formula; case; method; remark; change in adsorption energy from the clean surface (positive if weaker) [eV]
CHOH* on N(CH3)2-precovered Mo(110), 4.5 N(CH3)2 nm⁻²; in-plane cell area 1.12 nm²; rev-vdW-DF2; "this method missed its lab check on clean surfaces; an adsorbed state may be short-lived"; 0.28